Computed values

RPBE//rev-vdW-DF2 gives the reaction Co(Me-amd)2* → Co(CH3NC(CH3)NCH2)(Me-amd)* + H* on Co/Si-terminated CoSi(100) precovered with 3.8 I per nm² (1.56 nm² cell, Me-amd: N,N'-dimethylacetamidinate) (remark: the barrier may be far too high, as the path may not begin at the reactant's lowest pose; the search may have missed a lower arrangement of the layer; any barrier to entering the layer is left out) an E_a,app (from the gas-phase reactant) of 0.92 eV.